Crystal; Space group; Case; Theory; Volume [Å³ per atom]
Mo₂NbSnS₈; Amm2; -1.6% uniaxial strain along [001]; HSE06+D3(BJ); 18.2
Mo₃Rh; Pm-3n; -0.75% biaxial strain in the (110) plane; r2SCAN; 15.1